Calculated properties

derived from AMSET without the carriers' screening of phonons (r2SCAN's bands fitted to HSE06's, with spin-orbit coupling), and from the phonons' Boltzmann equation (r2SCAN+rVV10) predicts that As2Se2S [C2/m] has a figure of merit zT at 300 K and optimal hole doping, with κl from first principles of 0.13.